When a sheet of monoclinic GeSSe (P21/c) (2 layers) is calculated with r2SCAN+D3(BJ), the cleavage energy is 0.26 J/m^2.
When a sheet of Al2Se3 (P3m1) (1 layer) is calculated with r2SCAN+D3(BJ), the cleavage energy is 0.38 J/m^2.
We ran rev-vdW-DF2 on a sheet of orthorhombic Pb5SnSe6 (Amm2) (2 layers) and found that its cleavage energy is 0.47 J/m^2.
When a sheet of monoclinic ordered MoS1.5Te0.5 (C2/m) (3 layers) is calculated with HSE06+D3, the cleavage energy is 0.36 J/m^2.